gaseous SiFCl2Br⁻, doublet, anion of: bromodichlorofluorosilane by ωB97X-D3(BJ) => θ(Br–Si–F) 94 °, θ(Cl–Si–Cl) 100 °, smallest angle between Si–Cl and Si–F bonds at the same Si atom 96 °, largest chlorine–silicon–fluorine bond angle 103 °